Computed values

DFT-r2SCAN predicts that a neutral tellurium vacancy (VTe) in monoclinic Cr₂FeTe₄ (C2/m) (4i, frac. coords. 0.13 0 0.46, μ_Te at the Te-rich limit) has a ΔEf of 2.00 eV. DFT-r2SCAN predicts that monoclinic Ga₂Ba₄O₇ (P2₁/c) has an energy above the convex hull of 0.0 meV per atom, a cohesive energy of 5.25 eV/atom and a D_calc of 5.85 g cm⁻³.